Relaxed structures from a DFT study of these cases:
- Si on N's site with added H near the interface of Si3N4 on the polar faces of GaN
- Si on N's site near the interface of Si3N4 on the polar faces of GaN

They can include metastable forms and reference structures, such as a clean host or a free molecule. Learned potentials proposed many of the starting structures, and made any amorphous part.

A periodic cell (Ga75H22N145Si51, charge +2), relaxed in r2SCAN:
293
Lattice="11.4786 0 0 -0.4415 11.4701 0 -0.2932 -0.2245 23.9293" pbc="T T T"
H 7.182 10.335 0.006
N 10.151 1.234 0.432
N 0.022 6.625 0.537
N 9.172 4.395 0.67
N 6.116 4.978 0.749
N 6.981 1.964 0.792
N 3.83 2.712 0.833
N 0.754 3.559 0.826
N 2.161 8.858 0.797
N 10.524 9.635 0.761
N 4.293 11.093 0.782
N 1.677 0.439 0.858
N 3.049 5.769 0.861
N 8.286 7.352 0.914
N 5.242 8.079 0.871
N 7.396 10.411 0.99
Ga 8.726 2.495 1.234
Ga 0.381 1.685 1.348
Ga 1.779 7.034 1.327
Ga 10.118 7.835 1.313
Ga 0.833 10.173 1.342
Ga 9.21 10.977 1.275
Ga 6.514 0.278 1.446
Ga 3.377 0.905 1.449
Ga 5.682 3.171 1.393
Ga 2.57 4.076 1.449
Ga 10.936 4.862 1.387
Ga 7.831 5.549 1.425
Ga 4.748 6.262 1.391
Ga 6.975 8.623 1.517
Ga 3.902 9.34 1.48
N 0.345 1.733 3.329
N 8.784 2.498 3.261
N 10.955 4.806 3.306
N 7.857 5.527 3.347
N 1.702 7.095 3.316
N 10.091 7.841 3.298
N 0.812 10.128 3.326
N 9.197 10.947 3.262
N 6.521 0.195 3.401
N 3.464 0.946 3.4
N 5.642 3.253 3.357
N 2.56 4.002 3.395
N 4.806 6.316 3.366
N 6.973 8.623 3.428
N 3.89 9.365 3.404
Ga 7.002 1.994 3.946
Ga -0.034 6.567 3.918
Ga 8.296 7.319 3.92
Ga 10.519 9.677 3.889
Ga 1.675 0.45 3.971
Ga 10.078 1.236 3.975
Ga 3.892 2.733 4.012
Ga 0.797 3.499 3.977
Ga 9.199 4.259 3.954
Ga 6.083 5.02 3.993
Ga 3.021 5.804 3.957
Ga 5.208 8.084 4.035
Ga 2.106 8.864 4.005
Ga 7.445 10.428 3.986
Ga 4.334 11.155 4.047
N 7.002 1.981 5.925
N 0.809 3.499 5.942
N 9.209 4.27 5.919
N 6.094 5.022 5.939
N 3.016 5.801 5.934
N -0.046 6.531 5.865
N 8.272 7.317 5.876
N 10.518 9.672 5.864
N 1.684 0.456 5.952
N 10.09 1.221 5.951
N 3.894 2.741 5.966
N 5.205 8.096 5.977
N 2.101 8.876 5.97
N 7.457 10.409 5.953
N 4.338 11.155 5.996
Ga 10.07 7.83 6.204
Ga 10.976 4.769 6.548
Ga 7.859 5.524 6.527
Ga 6.977 8.631 6.55
Ga 6.557 0.204 6.593
Ga 3.447 0.967 6.609
Ga 0.378 1.727 6.611
Ga 8.755 2.487 6.572
Ga 5.664 3.233 6.575
Ga 2.576 4.018 6.585
Ga 4.779 6.297 6.578
Ga 1.709 7.075 6.559
Ga 3.875 9.373 6.603
Ga 0.796 10.168 6.624
Ga 9.214 10.914 6.601
H -0.277 8.193 7.635
N 8.754 2.511 8.53
N 5.662 3.215 8.53
N 11.004 4.74 8.523
N 7.816 5.484 8.471
N 4.808 6.29 8.535
N 1.775 7.083 8.531
N 6.929 8.648 8.506
N 3.866 9.371 8.547
N 6.565 0.186 8.561
N 3.488 0.993 8.566
N 0.397 1.723 8.598
N 2.584 4.021 8.557
N 0.88 10.249 8.617
N 9.23 10.94 8.584
Si 10.144 8.038 8.667
Ga 9.195 4.302 9.137
Ga 8.052 7.239 9.141
Ga 5.176 8.099 9.148
Ga 10.08 1.282 9.211
Ga 6.993 1.973 9.19
Ga 3.916 2.755 9.223
Ga 6.091 4.967 9.165
Ga 3.08 5.777 9.21
Ga 7.459 10.401 9.213
Ga 4.333 11.148 9.177
Ga 1.784 0.511 9.305
Ga 0.869 3.465 9.261
Ga 0.217 6.332 9.278
Ga 2.125 8.892 9.253
Ga 10.686 10.032 9.575
N 8.333 7.384 11.036
N 10.064 1.265 11.149
N 9.2 4.356 11.055
N 6.145 4.992 11.112
N 3.013 5.812 11.15
N -0.035 6.62 11.121
N 5.244 8.059 11.08
N 4.285 11.105 11.115
N 6.995 1.972 11.156
N 3.906 2.776 11.176
N 0.834 3.536 11.248
N 2.141 8.854 11.208
N 7.452 10.408 11.178
N 1.744 0.458 11.287
N 10.587 9.855 11.52
Ga 6.482 0.167 11.725
Ga 8.766 2.58 11.714
Ga 10.948 4.838 11.716
Ga 7.87 5.624 11.748
Ga 4.81 6.263 11.723
Ga 10.095 7.951 11.74
Ga 6.992 8.611 11.726
Ga 5.675 3.226 11.798
Ga 3.941 9.301 11.773
Ga 3.516 0.988 11.882
Ga 0.357 1.716 11.878
Ga 2.613 4.059 11.943
Ga 1.718 7.075 11.869
Ga 9.104 11.063 11.99
Ga 0.983 10.151 12.12
H 0.201 1.52 13.409
H 3.786 1.138 13.46
N 6.11 0.002 13.553
N 8.941 2.96 13.563
N 10.794 5.198 13.618
N 5.015 6.107 13.61
N 9.998 7.811 13.626
N 6.987 8.282 13.6
N 8.079 5.778 13.65
N 2.953 4.283 13.809
N 1.411 7.139 13.766
N 4.07 8.687 13.757
N 5.583 3.142 13.87
N 9.029 0.004 13.966
N 1.603 9.829 13.998
H 6.553 3.389 14.101
H -0.019 4.53 14.053
Si 9.143 4.576 14.113
H 4.276 9.623 14.145
Si 8.403 7.424 14.164
Si 5.501 7.612 14.212
Si -0.216 6.841 14.285
Si 4.563 4.653 14.371
H 0.452 2.653 14.473
Si 2.403 8.343 14.512
H 9.329 10.979 14.523
Si 5.59 1.331 14.585
Si 6.956 11.182 14.639
Si 8.828 1.731 14.739
N 0.551 3.403 15.161
N 7.248 1.38 15.293
Si 2.175 3.908 15.281
Si 0.899 10.601 15.283
N 1.516 0.809 15.512
N 10.671 10.639 15.688
N 3.37 2.736 15.847
N 9.2 4.323 15.774
N 4.653 0.452 15.907
N 10.098 1.837 15.921
N 5.699 7.645 15.918
N 8.475 7.864 15.862
N 6.587 10.17 15.934
N -0.385 6.79 16.025
N 4.714 4.83 16.096
Si 10.617 3.457 16.194
N 2.813 8.04 16.188
Si -0.106 0.801 16.297
Si 3.018 1.175 16.285
H 9.036 5.106 16.395
N 1.957 5.259 16.403
Si 7.043 8.587 16.454
Si 9.806 7.584 16.912
Si 4.385 7.92 16.923
N 1.289 10.024 16.914
Si 5.272 10.864 16.93
Si 4.541 3.337 16.988
H 6.429 2.059 17.077
Si 3.451 5.39 17.214
Si 0.503 5.75 17.167
Si -0.367 10.192 17.315
N 4.247 9.573 17.539
N 11.082 4.207 17.628
Si 2.51 9.165 17.627
N 5.691 2.348 17.724
H 6.812 6.037 17.839
N 2.588 1.347 17.928
N -0.146 0.312 18.013
N 10.301 8.91 17.953
N 9.399 6.427 18.094
N 4.069 6.691 18.113
N 6.852 0.112 18.18
N 3.493 3.994 18.201
N 7.085 8.76 18.162
H 2.045 0.604 18.341
N 0.607 6.745 18.598
H 8.731 2.138 18.679
Si 7.926 5.983 18.799
Si 2.67 2.722 18.939
Si 7.371 10.354 18.891
N 9.642 2.2 19.125
Si 10.062 3.879 19.064
Si 5.907 1.263 19.16
N 8.357 4.418 19.34
N 2.111 8.841 19.35
Si 10.357 0.678 19.425
Si 10.567 6.506 19.381
N 8.977 10.665 19.511
Si 6.502 8.116 19.728
Si 10.108 9.29 19.658
Si 4.279 6.267 19.838
N 4.975 -0.083 19.957
N 1.301 3.019 19.971
Si 1.607 7.259 19.953
N 3.819 2.283 20.112
N 10.933 4.972 20.085
N 5.428 4.891 20.169
N 2.567 5.85 20.279
N 7.497 6.851 20.253
N 9.897 7.762 20.326
N 4.894 7.914 20.283
N 6.639 9.744 20.326
N 6.4 2.463 20.37
Si 7.113 4.029 20.434
N 2.14 0.308 20.507
Si 1.132 4.646 20.616
N -0.03 9.878 20.613
Si 1.715 10.055 20.595
Si 3.773 0.727 20.796
Si 4.893 3.356 20.753
Si 4.779 9.723 20.813
N 10.986 0.926 21.136
Si 1.127 1.585 21.052
H -0.389 10.694 21.125
Si 8.69 7.363 21.475
H 0.165 8.227 21.529
N 0.703 7.36 21.567
N 3.134 9.866 21.689
Si 7.261 10.086 21.922
N 8.359 0.28 22.142
N 7.355 4.295 22.171
N 0.777 4.821 22.326
N 8.205 8.737 22.331
N 4.504 3.632 22.408
N 9.542 6.016 22.362
N 5.529 10.139 22.414
H 7.554 0.823 22.479
N 4.074 0.932 22.473
Si 9.796 1.256 22.485
N 1.667 2.283 22.54
N 10.116 3.029 22.509
H 5.485 6.121 22.556
Si -0.169 6.227 22.64
Si 8.962 4.387 22.823
Si 5.775 4.721 22.927
Si 3.422 2.399 23.04
Si 0.373 3.341 23.032
Si 4.048 10.822 22.959
H 1.94 8.634 23.705
H 10.149 9.387 23.668
H 7.94 7.287 23.831
H 4.976 7.912 23.78

A periodic cell (Ga75H22N145Si51, charge +2), relaxed in r2SCAN:
293
Lattice="11.4786 0 0 -0.4415 11.4701 0 -0.2932 -0.2245 23.9293" pbc="T T T"
H 7.206 10.356 0.006
N 10.157 1.236 0.432
N 0.026 6.627 0.537
N 9.178 4.395 0.663
N 6.117 4.981 0.743
N 1.687 0.437 0.831
N 6.986 1.966 0.79
N 3.834 2.716 0.829
N 0.762 3.559 0.822
N 2.167 8.862 0.802
N 10.533 9.639 0.769
N 4.301 11.094 0.781
N 3.054 5.774 0.865
N 8.294 7.355 0.915
N 5.248 8.083 0.868
N 7.408 10.42 0.993
Ga 8.732 2.496 1.226
Ga 0.398 1.677 1.336
Ga 1.783 7.04 1.323
Ga 10.127 7.841 1.312
Ga 9.222 10.982 1.284
Ga 6.519 0.281 1.444
Ga 3.374 0.905 1.437
Ga 5.684 3.172 1.385
Ga 2.576 4.077 1.445
Ga 10.94 4.858 1.378
Ga 7.834 5.546 1.41
Ga 4.756 6.266 1.387
Ga 0.843 10.185 1.351
Ga 6.98 8.631 1.506
Ga 3.909 9.344 1.48
N 0.355 1.735 3.32
N 8.787 2.502 3.256
N 10.956 4.802 3.297
N 7.855 5.521 3.33
N 1.707 7.098 3.316
N 10.096 7.843 3.307
N 0.818 10.127 3.335
N 9.213 10.948 3.275
N 6.53 0.197 3.402
N 3.476 0.95 3.392
N 5.646 3.253 3.351
N 2.567 4.008 3.393
N 4.809 6.322 3.367
N 6.979 8.63 3.42
N 3.899 9.367 3.406
Ga 7.006 1.996 3.942
Ga 9.199 4.262 3.946
Ga -0.03 6.562 3.897
Ga 8.293 7.314 3.889
Ga 10.529 9.666 3.9
Ga 1.688 0.458 3.96
Ga 10.089 1.25 3.967
Ga 3.897 2.735 4.006
Ga 0.805 3.498 3.966
Ga 6.083 5.019 3.983
Ga 3.024 5.808 3.96
Ga 5.22 8.089 4.035
Ga 2.113 8.868 4.002
Ga 7.457 10.431 3.982
Ga 4.341 11.16 4.044
N -0.003 6.449 5.838
N 8.204 7.261 5.823
N 1.732 0.504 5.941
N 10.093 1.299 5.941
N 7.003 1.983 5.926
N 0.836 3.481 5.931
N 9.203 4.293 5.919
N 6.062 5.007 5.934
N 3.011 5.816 5.94
N 10.598 9.929 5.86
N 3.901 2.754 5.961
N 5.225 8.099 5.983
N 2.113 8.879 5.97
N 7.474 10.412 5.955
N 4.346 11.157 5.996
Ga 9.969 7.391 6.371
Ga 7.799 5.484 6.539
H 10.402 9.183 6.54
Ga 6.56 0.203 6.594
Ga 3.476 0.99 6.613
Ga 0.398 1.727 6.618
Ga 8.743 2.517 6.579
Ga 5.658 3.225 6.58
Ga 2.585 4.027 6.587
Ga 10.997 4.689 6.569
Ga 4.771 6.303 6.581
Ga 1.699 7.087 6.57
Ga 7.004 8.627 6.553
Ga 3.894 9.371 6.602
Ga 0.901 10.24 6.636
Ga 9.181 11.042 6.619
N 8.739 2.52 8.534
N 5.657 3.212 8.535
N 10.998 4.69 8.532
N 7.8 5.482 8.484
N 4.783 6.293 8.54
N 1.687 7.098 8.531
Si 10.138 8.045 8.5
N 7.02 8.623 8.513
N 3.889 9.355 8.548
N 6.562 0.178 8.561
N 3.491 0.993 8.571
N 0.406 1.718 8.602
N 2.58 4.026 8.559
N 0.908 10.25 8.61
N 9.21 11.016 8.582
Ga 10.082 1.313 9.224
Ga 6.989 1.969 9.195
Ga 3.91 2.756 9.231
Ga 9.184 4.293 9.151
Ga 6.07 4.964 9.18
Ga 3.034 5.789 9.213
Ga 8.108 7.192 9.237
Ga 5.208 8.087 9.152
Ga 7.474 10.411 9.216
Ga 4.333 11.143 9.183
Ga 1.783 0.511 9.317
Ga 0.867 3.463 9.273
Ga 0.081 6.35 9.273
Ga 2.128 8.883 9.254
Ga 10.653 10.012 9.468
N 9.193 4.354 11.069
N 6.134 4.984 11.123
N 3.006 5.811 11.149
N -0.041 6.605 11.132
N 8.315 7.364 11.102
N 5.251 8.056 11.08
N 4.283 11.099 11.118
N 10.066 1.27 11.159
N 6.993 1.967 11.161
N 3.899 2.769 11.181
N 2.143 8.842 11.202
N 7.45 10.404 11.177
N 1.739 0.45 11.292
N 0.833 3.529 11.26
N 10.578 9.823 11.441
Ga 6.481 0.163 11.729
Ga 8.764 2.576 11.727
Ga 10.948 4.835 11.731
Ga 4.801 6.261 11.726
Ga 10.099 7.932 11.739
Ga 6.986 8.618 11.747
Ga 5.667 3.214 11.806
Ga 7.855 5.6 11.787
Ga 3.937 9.294 11.775
Ga 3.509 0.978 11.89
Ga 0.358 1.713 11.89
Ga 2.61 4.056 11.948
Ga 1.702 7.063 11.867
Ga 9.116 11.049 11.964
Ga 0.968 10.134 12.092
H 0.203 1.508 13.42
H 3.777 1.127 13.464
N 6.113 -0.004 13.556
N 8.938 2.958 13.575
N 10.789 5.193 13.633
N 5.016 6.105 13.612
N 10.002 7.813 13.629
N 6.987 8.284 13.615
N 8.076 5.773 13.681
N 2.957 4.279 13.811
N 1.411 7.129 13.768
N 4.069 8.682 13.756
N 5.585 3.134 13.875
N 9.035 -0.005 13.958
N 1.593 9.819 13.985
H 6.557 3.381 14.102
H -0.024 4.527 14.069
Si 9.144 4.571 14.134
H 4.274 9.618 14.144
Si 8.408 7.425 14.173
Si 5.5 7.609 14.219
Si -0.215 6.838 14.289
Si 4.566 4.649 14.374
H 0.455 2.649 14.479
Si 2.399 8.336 14.511
H 9.335 10.971 14.516
Si 5.601 1.323 14.593
Si 6.963 11.172 14.637
Si 8.835 1.721 14.741
N 0.555 3.397 15.168
N 7.257 1.369 15.295
Si 2.178 3.906 15.286
Si 0.902 10.596 15.274
N 1.523 0.804 15.508
N 10.676 10.636 15.687
N 9.201 4.312 15.793
N 4.658 0.45 15.908
N 10.104 1.83 15.923
N 3.373 2.736 15.85
N 5.701 7.641 15.923
N 8.479 7.865 15.868
N 6.59 10.166 15.935
N -0.383 6.788 16.029
N 4.719 4.829 16.097
Si 10.622 3.45 16.203
N 2.815 8.038 16.187
Si -0.098 0.796 16.296
Si 3.024 1.172 16.283
H 9.044 5.098 16.412
N 1.96 5.258 16.404
Si 7.045 8.584 16.458
Si 9.811 7.583 16.916
Si 4.386 7.921 16.923
N 1.295 10.022 16.908
Si 5.276 10.86 16.933
Si 4.547 3.336 16.991
H 6.435 2.058 17.076
Si 3.454 5.389 17.214
Si 0.508 5.748 17.168
Si -0.359 10.19 17.312
N 4.253 9.572 17.542
N 11.089 4.206 17.633
Si 2.516 9.165 17.623
N 5.699 2.349 17.725
H 6.818 6.035 17.841
N 2.593 1.345 17.927
N -0.138 0.309 18.012
N 10.31 8.909 17.955
N 9.403 6.427 18.098
N 4.071 6.691 18.114
N 6.858 0.111 18.179
N 3.499 3.994 18.201
N 7.092 8.759 18.164
H 2.049 0.603 18.34
N 0.611 6.743 18.6
H 8.738 2.137 18.677
Si 7.931 5.982 18.802
Si 2.673 2.721 18.937
Si 7.377 10.353 18.891
N 9.649 2.199 19.124
Si 10.068 3.878 19.067
Si 5.914 1.262 19.159
N 8.363 4.417 19.342
N 2.113 8.843 19.348
Si 10.364 0.677 19.424
Si 10.572 6.507 19.383
N 8.983 10.665 19.511
Si 6.506 8.116 19.729
Si 10.114 9.292 19.658
Si 4.284 6.268 19.837
N 4.981 -0.082 19.956
N 1.303 3.02 19.966
Si 1.613 7.261 19.952
N 3.822 2.284 20.112
N 10.938 4.973 20.088
N 5.434 4.891 20.167
N 2.572 5.851 20.28
N 7.502 6.851 20.255
N 9.901 7.764 20.328
N 4.899 7.914 20.283
N 6.645 9.744 20.326
N 6.405 2.461 20.372
Si 7.117 4.025 20.433
N 2.146 0.309 20.505
Si 1.14 4.647 20.615
N -0.025 9.879 20.616
Si 1.721 10.056 20.595
Si 4.898 3.356 20.75
Si 3.779 0.728 20.794
Si 4.784 9.725 20.811
Si 1.133 1.587 21.05
N 10.993 0.926 21.135
H -0.383 10.694 21.129
Si 8.694 7.364 21.476
H 0.172 8.231 21.529
N 0.707 7.363 21.567
N 3.139 9.867 21.688
Si 7.265 10.085 21.922
N 8.365 0.279 22.14
N 7.36 4.296 22.168
N 0.783 4.825 22.325
N 8.208 8.736 22.335
N 4.508 3.635 22.404
N 9.547 6.017 22.361
N 5.534 10.139 22.414
H 7.559 0.826 22.467
N 4.081 0.934 22.471
Si 9.803 1.254 22.483
N 1.676 2.291 22.532
N 10.123 3.029 22.505
H 5.49 6.125 22.551
Si -0.164 6.23 22.637
Si 8.968 4.386 22.817
Si 5.778 4.723 22.919
Si 3.426 2.401 23.034
Si 0.381 3.342 23.027
Si 4.054 10.824 22.958
H 1.944 8.645 23.709
H 10.162 9.396 23.677
H 7.954 7.296 23.832
H 4.978 7.916 23.776

A periodic cell (Ga75H22N145Si51, charge +2), relaxed in r2SCAN:
293
Lattice="11.4786 0 0 -0.4415 11.4701 0 -0.2932 -0.2245 23.9293" pbc="T T T"
H 7.253 10.331 0.014
N 10.169 1.225 0.439
N 0.04 6.618 0.538
N 9.191 4.39 0.673
N 6.139 4.972 0.748
N 7.004 1.959 0.795
N 3.849 2.707 0.83
N 0.772 3.555 0.826
N 3.076 5.76 0.842
N 2.181 8.851 0.801
N 10.546 9.627 0.775
N 4.315 11.09 0.776
N 1.696 0.427 0.868
N 8.312 7.346 0.921
N 5.273 8.072 0.863
N 7.429 10.407 1.005
Ga 8.747 2.49 1.236
Ga 0.401 1.681 1.344
Ga 1.806 7.018 1.311
Ga 10.143 7.826 1.319
Ga 9.24 10.971 1.296
Ga 6.538 0.271 1.44
Ga 3.399 0.9 1.438
Ga 5.701 3.166 1.388
Ga 2.593 4.073 1.443
Ga 10.956 4.856 1.389
Ga 7.851 5.543 1.427
Ga 4.77 6.254 1.383
Ga 0.853 10.164 1.351
Ga 7.002 8.617 1.519
Ga 3.934 9.333 1.461
N 0.36 1.73 3.323
N 8.809 2.491 3.266
N 10.978 4.802 3.31
N 7.884 5.523 3.35
N 1.729 7.075 3.302
N 10.119 7.829 3.31
N 9.231 10.928 3.296
N 6.549 0.189 3.4
N 3.493 0.94 3.389
N 5.667 3.248 3.354
N 2.584 3.989 3.389
N 4.835 6.308 3.358
N 7.005 8.615 3.431
N 3.929 9.358 3.382
N 0.829 10.114 3.352
Ga 1.701 0.458 3.941
Ga 7.025 1.99 3.944
Ga 3.053 5.788 3.947
Ga -0.001 6.558 3.921
Ga 8.323 7.311 3.931
Ga 10.54 9.645 3.912
Ga 10.101 1.231 3.985
Ga 3.918 2.725 4.007
Ga 0.822 3.492 3.974
Ga 9.223 4.254 3.959
Ga 6.111 5.014 3.993
Ga 5.238 8.073 4.027
Ga 2.154 8.839 3.967
Ga 7.465 10.42 3.995
Ga 4.358 11.148 4.035
N 1.71 0.468 5.916
N 7.026 1.983 5.923
N 0.835 3.485 5.938
N 9.236 4.273 5.922
N 6.129 5.017 5.938
N 3.057 5.781 5.919
N 0.007 6.52 5.877
N 8.31 7.319 5.885
N 2.174 8.844 5.917
N 10.107 1.21 5.962
N 3.922 2.732 5.961
N 5.243 8.083 5.966
N 10.559 9.629 5.969
N 7.477 10.408 5.963
N 4.358 11.151 5.985
Ga 10.114 7.77 6.253
Ga 7.885 5.53 6.54
Ga 0.9 10.155 6.494
Ga 6.569 0.212 6.585
Ga 3.468 0.964 6.601
Ga 0.396 1.717 6.609
Ga 8.773 2.494 6.578
Ga 5.686 3.235 6.575
Ga 2.601 4.008 6.579
Ga 11.008 4.752 6.56
Ga 4.811 6.287 6.577
Ga 1.769 7.065 6.552
Ga 7.002 8.627 6.559
Ga 3.926 9.363 6.591
Ga 9.223 10.915 6.627
N 8.751 2.564 8.534
N 5.665 3.233 8.53
N 2.6 4.004 8.547
N 11.039 4.743 8.526
N 7.854 5.553 8.484
N 4.846 6.283 8.532
N 1.893 7.059 8.505
N 6.904 8.683 8.51
N 3.921 9.375 8.533
N 1.061 10.194 8.464
N 6.525 0.234 8.553
N 3.45 0.975 8.563
N 0.389 1.711 8.595
Si 10.205 8.051 8.619
H 0.191 9.673 8.619
N 9.134 11.046 8.604
Ga 9.218 4.352 9.133
Ga 8.101 7.341 9.145
Ga 5.196 8.086 9.149
Ga 10.064 1.342 9.225
Ga 6.996 2.005 9.19
Ga 3.917 2.74 9.215
Ga 0.879 3.472 9.249
Ga 6.13 4.986 9.164
Ga 3.121 5.749 9.202
Ga 0.244 6.419 9.156
Ga 2.231 8.829 9.237
Ga 7.36 10.44 9.21
Ga 4.314 11.156 9.176
Ga 1.734 0.479 9.292
Ga 10.149 9.978 9.782
N 9.198 4.37 11.055
N 6.139 4.99 11.113
N 3.013 5.806 11.145
N -0.051 6.649 11.052
N 8.318 7.39 11.065
N 5.236 8.06 11.085
N 4.272 11.105 11.114
N 10.048 1.273 11.168
N 6.99 1.981 11.157
N 3.895 2.763 11.169
N 0.833 3.534 11.24
N 2.133 8.853 11.186
N 7.437 10.424 11.19
N 1.709 0.433 11.257
N 10.5 9.857 11.622
Ga 6.457 0.187 11.735
Ga 8.756 2.602 11.717
Ga 10.957 4.861 11.673
Ga 7.857 5.623 11.749
Ga 4.804 6.262 11.726
Ga 6.976 8.621 11.74
Ga 5.659 3.225 11.794
Ga 1.704 7.067 11.841
Ga 10.079 7.906 11.781
Ga 3.933 9.301 11.778
Ga 3.484 0.978 11.873
Ga 0.35 1.721 11.873
Ga 2.611 4.056 11.941
Ga 0.963 10.141 12.098
Ga 9.045 11.12 12.088
H 3.69 1.108 13.446
H 0.226 1.503 13.404
N 6.105 0.037 13.567
N 8.932 2.961 13.569
N 10.801 5.197 13.591
N 5.015 6.11 13.611
N 6.984 8.285 13.61
N 8.076 5.776 13.652
N 1.405 7.136 13.745
N 9.996 7.796 13.652
N 2.953 4.284 13.805
N 4.062 8.693 13.754
N 5.576 3.143 13.87
N 9.017 0.019 14.009
H -0.012 4.524 14.015
N 1.581 9.824 13.982
H 6.549 3.393 14.09
Si 9.151 4.579 14.104
Si 8.396 7.418 14.177
Si 5.493 7.614 14.216
H 4.262 9.625 14.152
Si -0.209 6.828 14.29
Si 4.557 4.656 14.371
H 0.454 2.65 14.471
Si 2.391 8.339 14.504
Si 5.594 1.355 14.616
H 9.32 10.992 14.569
Si 6.939 11.201 14.664
Si 8.819 1.753 14.766
N 0.554 3.405 15.153
N 7.243 1.397 15.324
Si 2.179 3.906 15.276
Si 0.89 10.602 15.273
N 1.514 0.809 15.514
N 10.662 10.646 15.685
N 3.375 2.734 15.845
N 9.214 4.331 15.765
N 4.65 0.454 15.914
N 10.1 1.846 15.932
N 5.693 7.648 15.919
N 8.469 7.86 15.87
N 6.577 10.171 15.939
N -0.382 6.784 16.027
N 4.713 4.83 16.096
Si 10.628 3.465 16.192
N 2.805 8.039 16.179
Si -0.104 0.805 16.303
Si 3.016 1.175 16.288
H 9.039 5.107 16.391
N 1.958 5.256 16.399
Si 7.037 8.586 16.459
Si 9.807 7.579 16.914
Si 4.375 7.922 16.92
N 1.282 10.02 16.902
Si 5.263 10.86 16.942
Si 4.541 3.337 16.992
H 6.433 2.066 17.085
Si 3.449 5.389 17.213
Si 0.509 5.748 17.169
Si -0.371 10.191 17.31
N 4.24 9.572 17.541
N 11.089 4.206 17.629
Si 2.504 9.164 17.619
N 5.693 2.354 17.731
H 6.815 6.037 17.841
N 2.585 1.348 17.93
N -0.144 0.309 18.014
N 10.301 8.908 17.951
N 9.402 6.423 18.095
N 4.064 6.692 18.111
N 6.854 0.111 18.181
N 3.492 3.995 18.201
N 7.086 8.76 18.163
H 2.043 0.606 18.346
N 0.61 6.744 18.598
H 8.736 2.136 18.686
Si 7.929 5.98 18.801
Si 2.672 2.722 18.941
Si 7.374 10.353 18.892
N 9.648 2.197 19.13
Si 10.068 3.877 19.066
Si 5.912 1.264 19.162
N 8.361 4.414 19.338
N 2.109 8.841 19.346
Si 10.361 0.675 19.429
Si 10.571 6.503 19.381
N 8.981 10.662 19.512
Si 6.506 8.113 19.729
Si 10.113 9.287 19.658
Si 4.282 6.266 19.835
N 4.98 -0.084 19.956
N 1.302 3.017 19.972
Si 1.611 7.259 19.952
N 3.822 2.284 20.115
N 10.936 4.97 20.086
N 5.434 4.889 20.167
N 2.57 5.849 20.278
N 7.502 6.849 20.254
N 9.903 7.76 20.326
N 4.898 7.912 20.281
N 6.645 9.741 20.326
N 6.406 2.459 20.375
Si 7.12 4.023 20.434
N 2.146 0.306 20.507
Si 1.135 4.645 20.615
N -0.025 9.876 20.613
Si 1.72 10.053 20.594
Si 3.779 0.726 20.794
Si 4.901 3.355 20.752
Si 4.785 9.721 20.81
N 10.994 0.922 21.139
Si 1.134 1.583 21.053
H -0.384 10.692 21.125
Si 8.697 7.361 21.475
H 0.169 8.224 21.529
N 0.711 7.359 21.569
N 3.141 9.864 21.687
Si 7.267 10.082 21.921
N 8.368 0.275 22.147
N 7.369 4.291 22.17
N 0.784 4.818 22.325
N 8.212 8.734 22.334
N 4.518 3.63 22.408
N 9.551 6.015 22.366
N 5.537 10.134 22.412
H 7.563 0.821 22.477
N 4.083 0.93 22.471
Si 9.807 1.249 22.488
N 1.679 2.28 22.541
N 10.127 3.022 22.514
H 5.5 6.117 22.556
Si -0.16 6.224 22.638
Si 8.974 4.383 22.824
Si 5.791 4.717 22.925
Si 3.436 2.397 23.036
Si 0.386 3.338 23.032
Si 4.06 10.82 22.954
H 1.949 8.636 23.707
H 10.168 9.384 23.682
H 7.97 7.28 23.838
H 5.017 7.902 23.771
